DFT results

compound & space group & system & method & density of states within about 0.4 eV of the Fermi level [states/eV per atom] \\
\hline
CoPdAs6 & C2/m & P substituting for As (site 3 of 4), 1 in 24 & r2SCAN+rVV10 & 0.384 \\